First-principles data

amorphous phase of In-Ga-Zn-O with 2:2:1 cation stoichiometry, O atom (of a hydroxyl; neighbours In at 2.20 Å (which has 5 O), In at 2.32 Å (4 O), In at 2.33 Å (6 O); H at 1.021 Å; 1.02 Å from the defect) at interstitial H (charge -1; as a hydroxyl; nearest metals In at 2.5 Å, In at 2.7 Å, Ga at 2.8 Å, In at 2.8 Å and In at 2.9 Å)
functional: r2SCAN meta-GGA
remark: not checked against measurements; a learned potential made the glass; metals trap two of the electrons, and in HSE06 such forms are almost never as stable as charge +1; without the cell's charged background, about 0.2 eV higher per unit of positive charge; with the core hole its sign may differ
initial-state contribution to the O 1s binding energy shift from the average over O atoms in the defect-free film: 0.52 eV
initial-state oxygen 1s core-electron binding energy minus that of the same atom without the defect: 0.08 eV

reduced-density amorphous InGaZnO$_{4}$ (ρ = 5.53 g cm⁻³), O atom (bonded to 2 In and 1 Zn; 2.56 Å from the defect) at an O vacancy holding one H (charge -1; as H on metal; the missing O was bonded to 3 In and 1 Zn; nearest metals In at 1.7 Å, Zn at 2.0 Å, In at 2.5 Å, In at 2.7 Å and In at 2.8 Å)
functional: r2SCAN meta-GGA
remark: not checked against measurements; a learned potential made the glass; it may ionize in a larger cell; metals trap two of the electrons, and in HSE06 such forms are almost never as stable as charge +1; without the cell's charged background, about 0.2 eV higher per unit of positive charge; with the core hole its sign may differ
initial-state contribution to the O 1s binding energy shift from the average over O atoms in the defect-free film: -0.54 eV
initial-state oxygen 1s core-electron binding energy minus that of the same atom without the defect: -0.07 eV

amorphous In-Zn oxide (In:Zn = 2:1), O atom (bonded to 1 In and 3 Zn; 2.05 Å from the defect) at interstitial H (charge +1; as a hydroxyl; nearest metals Zn at 2.4 Å, Zn at 2.5 Å, In at 2.6 Å, In at 2.7 Å and In at 2.9 Å)
functional: r2SCAN meta-GGA
remark: not checked against measurements; a learned potential made the glass; without the cell's charged background, about 0.2 eV higher per unit of positive charge; with the core hole its sign may differ
initial-state contribution to the O 1s binding energy shift from the average over O atoms in the defect-free film: 0.18 eV
initial-state oxygen 1s core-electron binding energy minus that of the same atom without the defect: 0.15 eV

amorphous In-Ga-Zn oxide (In:Ga:Zn = 1:2:1), O atom (neighbours Zn at 1.87 Å (which has 3 O), Ga at 1.88 Å (5 O), Zn at 2.09 Å (4 O), In at 2.36 Å (6 O); 2.41 Å from the defect) at an O vacancy (charge +2; the missing O was bonded to 1 Ga and 3 Zn; nearest metals Zn at 2.2 Å, Zn at 2.4 Å, Ga at 2.7 Å, Zn at 2.9 Å and In at 3.5 Å)
functional: r2SCAN meta-GGA
remark: not checked against measurements; a learned potential made the glass; without the cell's charged background, about 0.2 eV higher per unit of positive charge; with the core hole its sign may differ
initial-state contribution to the O 1s binding energy shift from the average over O atoms in the defect-free film: -0.12 eV
initial-state oxygen 1s core-electron binding energy minus that of the same atom without the defect: 0.76 eV

amorphous phase of In-Ga-Zn-O with 10:1:1 cation stoichiometry, O atom (neighbours In at 2.07 Å (which has 5 O), In at 2.14 Å (6 O), In at 2.15 Å (5 O), In at 2.19 Å (6 O)), defect-free, quenched sample 1
functional: r2SCAN meta-GGA
remark: not checked against measurements; a learned potential made the glass
initial-state contribution to the O 1s binding energy shift from the average over O atoms in the defect-free film: -0.18 eV

amorphous phase of In-Ga-Zn-O with 5:1:6 cation stoichiometry, O atom (bonded to 3 In; to 2 In and 1 Zn without the defect; 2.71 Å from the defect) at interstitial H (charge -1; as H on metal; nearest metals Zn at 1.6 Å, In at 2.0 Å, Zn at 3.0 Å, Ga at 3.1 Å and Zn at 3.2 Å)
functional: r2SCAN meta-GGA
remark: not checked against measurements; a learned potential made the glass; usually not the lowest form at this charge; without the cell's charged background, about 0.2 eV higher per unit of positive charge; with the core hole its sign may differ
initial-state contribution to the O 1s binding energy shift from the average over O atoms in the defect-free film: -0.72 eV
initial-state oxygen 1s core-electron binding energy minus that of the same atom without the defect: -0.56 eV

a-In-Ga-O (cation ratio In:Ga = 1:5), O atom (bonded to 3 In and 1 Ga; 2.57 Å from the defect) at an O vacancy (charge +2; the missing O was bonded to 2 In and 2 Ga; nearest metals Ga at 2.0 Å, In at 2.4 Å, In at 3.0 Å, Ga at 3.1 Å and In at 3.3 Å)
functional: r2SCAN meta-GGA
remark: not checked against measurements; a learned potential made the glass; includes a lasting rearrangement of the glass; without the cell's charged background, about 0.2 eV higher per unit of positive charge; with the core hole its sign may differ
initial-state contribution to the O 1s binding energy shift from the average over O atoms in the defect-free film: 0.46 eV
initial-state oxygen 1s core-electron binding energy minus that of the same atom without the defect: 0.55 eV

a-In-Zn-O (cation ratio In:Zn = 5:1), O atom (bonded to 3 In; to 4 In without the defect; 3.23 Å from the defect) at interstitial H (charge +1; as a hydroxyl; nearest metals Zn at 2.2 Å, In at 2.5 Å, In at 2.5 Å, Zn at 2.7 Å and In at 2.8 Å)
functional: r2SCAN meta-GGA
remark: not checked against measurements; a learned potential made the glass; without the cell's charged background, about 0.2 eV higher per unit of positive charge; with the core hole its sign may differ
initial-state contribution to the O 1s binding energy shift from the average over O atoms in the defect-free film: 0.19 eV
initial-state oxygen 1s core-electron binding energy minus that of the same atom without the defect: -0.24 eV

amorphous phase of In-Ga-Zn-O with 2:1:3 cation stoichiometry, O atom (bonded to 2 In, 1 Ga and 1 Zn; 2.99 Å from the defect) at an O vacancy holding one H (charge +1; as H on metal; the missing O was bonded to 1 In, 2 Ga and 1 Zn; nearest metals Ga at 1.8 Å, Zn at 2.0 Å, Ga at 2.3 Å, In at 2.6 Å and In at 3.3 Å)
functional: r2SCAN meta-GGA
remark: not checked against measurements; a learned potential made the glass; without the cell's charged background, about 0.2 eV higher per unit of positive charge; with the core hole its sign may differ
initial-state contribution to the O 1s binding energy shift from the average over O atoms in the defect-free film: 0.33 eV
initial-state oxygen 1s core-electron binding energy minus that of the same atom without the defect: 0.09 eV

amorphous phase of In-Ga-Zn-O with 4:2:3 cation stoichiometry, O atom (bonded to 1 Ga and 3 Zn; 3.46 Å from the defect) at an O vacancy (charge +2; the missing O was bonded to 1 In, 1 Ga and 1 Zn; nearest metals Zn at 2.0 Å, Ga at 2.5 Å, In at 2.5 Å, Zn at 3.2 Å and Ga at 3.6 Å)
functional: r2SCAN meta-GGA
remark: not checked against measurements; a learned potential made the glass; without the cell's charged background, about 0.2 eV higher per unit of positive charge; with the core hole its sign may differ
initial-state contribution to the O 1s binding energy shift from the average over O atoms in the defect-free film: 0.51 eV
initial-state oxygen 1s core-electron binding energy minus that of the same atom without the defect: 0.39 eV

a-In-Zn-O (cation ratio In:Zn = 1:3), O atom (bonded to 1 In and 3 Zn; 3.42 Å from the defect) at an O vacancy (charge +2; the missing O was bonded to 2 In and 2 Zn; nearest metals In at 2.2 Å, Zn at 2.5 Å, Zn at 2.5 Å, In at 2.7 Å and In at 3.2 Å)
functional: r2SCAN meta-GGA
remark: not checked against measurements; a learned potential made the glass; without the cell's charged background, about 0.2 eV higher per unit of positive charge; with the core hole its sign may differ
initial-state contribution to the O 1s binding energy shift from the average over O atoms in the defect-free film: 0.02 eV
initial-state oxygen 1s core-electron binding energy minus that of the same atom without the defect: 0.22 eV

a-In-Ga-O (cation ratio In:Ga = 2:1), O atom (bonded to 2 In and 1 Ga; 2.48 Å from the defect) at interstitial H (charge +1; as a hydroxyl; nearest metals Ga at 2.5 Å, Ga at 2.6 Å, In at 2.7 Å, In at 2.8 Å and In at 2.9 Å)
functional: r2SCAN meta-GGA
remark: not checked against measurements; a learned potential made the glass; without the cell's charged background, about 0.2 eV higher per unit of positive charge; with the core hole its sign may differ
initial-state contribution to the O 1s binding energy shift from the average over O atoms in the defect-free film: -0.08 eV
initial-state oxygen 1s core-electron binding energy minus that of the same atom without the defect: -0.18 eV

a-Ga-Zn-O (cation ratio Ga:Zn = 1:2), O atom (bonded to 1 Ga and 3 Zn; 2.81 Å from the defect) at interstitial H (charge +1; as a hydroxyl; nearest metals Zn at 2.5 Å, Zn at 2.5 Å, Zn at 2.7 Å, Zn at 2.9 Å and Zn at 3.2 Å)
functional: r2SCAN meta-GGA
remark: not checked against measurements; a learned potential made the glass; includes a lasting rearrangement of the glass; without the cell's charged background, about 0.2 eV higher per unit of positive charge; with the core hole its sign may differ
initial-state contribution to the O 1s binding energy shift from the average over O atoms in the defect-free film: -0.07 eV
initial-state oxygen 1s core-electron binding energy minus that of the same atom without the defect: 0.00 eV

amorphous In-Ga oxide (In:Ga = 1:1), O atom (bonded to 1 In and 2 Ga; 3.10 Å from the defect) at an O vacancy holding one H (charge -1; as H on metal; the missing O was bonded to 3 In and 1 Ga; nearest metals In at 2.0 Å, Ga at 2.1 Å, In at 2.2 Å, In at 2.4 Å and Ga at 3.2 Å)
functional: r2SCAN meta-GGA
remark: not checked against measurements; a learned potential made the glass; it may ionize in a larger cell; metals trap two of the electrons, and in HSE06 such forms are almost never as stable as charge +1; without the cell's charged background, about 0.2 eV higher per unit of positive charge; with the core hole its sign may differ
initial-state contribution to the O 1s binding energy shift from the average over O atoms in the defect-free film: 0.23 eV
initial-state oxygen 1s core-electron binding energy minus that of the same atom without the defect: -0.02 eV

a-In-Zn-O (cation ratio In:Zn = 1:5), O atom (bonded to 3 In and 1 Zn; 2.66 Å from the defect) at an O vacancy holding two H (charge 0; as two H on metals; the missing O was bonded to 1 In and 3 Zn; nearest metals Zn at 2.0 Å, Zn at 2.1 Å, In at 2.4 Å, Zn at 2.6 Å and Zn at 2.6 Å)
functional: r2SCAN meta-GGA
remark: not checked against measurements; a learned potential made the glass; with the core hole its sign may differ
initial-state contribution to the O 1s binding energy shift from the average over O atoms in the defect-free film: -0.12 eV
initial-state oxygen 1s core-electron binding energy minus that of the same atom without the defect: -0.12 eV

amorphous In2O3, O atom (bonded to 4 In; 2.95 Å from the defect) (the lower in shift of 2 such) at interstitial H (charge -1; as H on metal; nearest metals In at 1.8 Å, In at 1.9 Å, In at 2.8 Å, In at 2.9 Å and In at 3.5 Å)
functional: r2SCAN meta-GGA
remark: not checked against measurements; a learned potential made the glass; usually not the lowest form at this charge; without the cell's charged background, about 0.2 eV higher per unit of positive charge; with the core hole its sign may differ
initial-state contribution to the O 1s binding energy shift from the average over O atoms in the defect-free film: 0.02 eV
initial-state oxygen 1s core-electron binding energy minus that of the same atom without the defect: 0.05 eV

amorphous In-Ga-Zn oxide (In:Ga:Zn = 1:3:2), O atom (bonded to 2 Ga and 1 Zn; 3.87 Å from the defect) at an O vacancy holding two H (charge +2; as one H on metal and a hydroxyl; the missing O was bonded to 2 Ga and 1 Zn; nearest metals Ga at 1.9 Å, Ga at 2.0 Å, Zn at 2.9 Å, Ga at 3.3 Å and Ga at 3.3 Å)
functional: r2SCAN meta-GGA
remark: not checked against measurements; a learned potential made the glass; without the cell's charged background, about 0.2 eV higher per unit of positive charge; with the core hole its sign may differ
initial-state contribution to the O 1s binding energy shift from the average over O atoms in the defect-free film: -0.17 eV
initial-state oxygen 1s core-electron binding energy minus that of the same atom without the defect: 0.11 eV

a-Ga-Zn-O (cation ratio Ga:Zn = 5:1), O atom (bonded to 2 Ga and 1 Zn; 3.11 Å from the defect) at interstitial H (charge +1; as a hydroxyl; nearest metals Ga at 2.3 Å, Ga at 2.4 Å, Zn at 2.4 Å, Ga at 2.7 Å and Ga at 2.8 Å)
functional: r2SCAN meta-GGA
remark: not checked against measurements; a learned potential made the glass; without the cell's charged background, about 0.2 eV higher per unit of positive charge; with the core hole its sign may differ
initial-state contribution to the O 1s binding energy shift from the average over O atoms in the defect-free film: -0.20 eV
initial-state oxygen 1s core-electron binding energy minus that of the same atom without the defect: -0.02 eV

a-In-Zn-O (cation ratio In:Zn = 1:2), O atom (bonded to 2 In and 2 Zn; 3.37 Å from the defect) at an O vacancy holding two H (charge +2; as one H on metal and a hydroxyl; the missing O was bonded to 2 In and 2 Zn; nearest metals Zn at 2.0 Å, In at 2.1 Å, In at 2.6 Å, Zn at 3.0 Å and Zn at 3.0 Å)
functional: r2SCAN meta-GGA
remark: not checked against measurements; a learned potential made the glass; without the cell's charged background, about 0.2 eV higher per unit of positive charge; with the core hole its sign may differ
initial-state contribution to the O 1s binding energy shift from the average over O atoms in the defect-free film: 0.72 eV
initial-state oxygen 1s core-electron binding energy minus that of the same atom without the defect: 0.29 eV

amorphous phase of In-Ga-Zn-O with 2:3:1 cation stoichiometry, O atom (bonded to 3 In; 3.34 Å from the defect) at interstitial H (charge -1; as a hydroxyl; nearest metals Zn at 2.4 Å, In at 2.5 Å, In at 2.5 Å, In at 2.6 Å and In at 2.9 Å)
functional: r2SCAN meta-GGA
remark: not checked against measurements; a learned potential made the glass; metals trap two of the electrons, and in HSE06 such forms are almost never as stable as charge +1; includes a lasting rearrangement of the glass; without the cell's charged background, about 0.2 eV higher per unit of positive charge; with the core hole its sign may differ
initial-state contribution to the O 1s binding energy shift from the average over O atoms in the defect-free film: -0.67 eV
initial-state oxygen 1s core-electron binding energy minus that of the same atom without the defect: 0.07 eV

glassy Ga$_{2}$O$_{3}$, O atom (bonded to 3 Ga; 3.90 Å from the defect) at an O vacancy (charge +2; the missing O was bonded to 3 Ga; nearest metals Ga at 2.3 Å, Ga at 2.4 Å, Ga at 2.7 Å, Ga at 3.0 Å and Ga at 3.3 Å)
functional: r2SCAN meta-GGA
remark: not checked against measurements; a learned potential made the glass; without the cell's charged background, about 0.2 eV higher per unit of positive charge; with the core hole its sign may differ
initial-state contribution to the O 1s binding energy shift from the average over O atoms in the defect-free film: -0.30 eV
initial-state oxygen 1s core-electron binding energy minus that of the same atom without the defect: -0.41 eV

a-In-Ga-O (cation ratio In:Ga = 3:1), O atom (bonded to 1 In and 2 Ga; 4.00 Å from the defect) at interstitial H (charge -1; as H on metal; nearest metals In at 1.9 Å, In at 2.0 Å, In at 3.2 Å, In at 3.4 Å and In at 3.5 Å)
functional: r2SCAN meta-GGA
remark: not checked against measurements; a learned potential made the glass; usually not the lowest form at this charge; without the cell's charged background, about 0.2 eV higher per unit of positive charge; with the core hole its sign may differ
initial-state contribution to the O 1s binding energy shift from the average over O atoms in the defect-free film: 0.39 eV
initial-state oxygen 1s core-electron binding energy minus that of the same atom without the defect: 0.31 eV

amorphous In-Ga-Zn oxide (In:Ga:Zn = 2:1:2), O atom (bonded to 2 In and 2 Ga; 3.18 Å from the defect) at interstitial H (charge -1; as a hydroxyl; nearest metals Zn at 2.4 Å, Ga at 2.5 Å, Ga at 2.6 Å, In at 2.8 Å and Ga at 2.8 Å)
functional: r2SCAN meta-GGA
remark: not checked against measurements; a learned potential made the glass; the structure isn't a minimum in HSE06; it may ionize in a larger cell; metals trap two of the electrons, and in HSE06 such forms are almost never as stable as charge +1; includes a lasting rearrangement of the glass; without the cell's charged background, about 0.2 eV higher per unit of positive charge; with the core hole its sign may differ
initial-state contribution to the O 1s binding energy shift from the average over O atoms in the defect-free film: -0.30 eV
initial-state oxygen 1s core-electron binding energy minus that of the same atom without the defect: 0.18 eV

amorphous In-Ga-Zn oxide (In:Ga:Zn = 3:1:2), O atom (neighbours In at 2.12 Å (which has 4 O), In at 2.17 Å (5 O), Zn at 2.18 Å (4 O), In at 2.22 Å (5 O); 2.54 Å from the defect) at interstitial H (charge -1; as H on metal; nearest metals Zn at 1.8 Å, In at 1.8 Å, Ga at 2.3 Å, Zn at 2.6 Å and In at 3.5 Å)
functional: r2SCAN meta-GGA
remark: not checked against measurements; a learned potential made the glass; usually not the lowest form at this charge; without the cell's charged background, about 0.2 eV higher per unit of positive charge; with the core hole its sign may differ
initial-state contribution to the O 1s binding energy shift from the average over O atoms in the defect-free film: -0.08 eV
initial-state oxygen 1s core-electron binding energy minus that of the same atom without the defect: -0.69 eV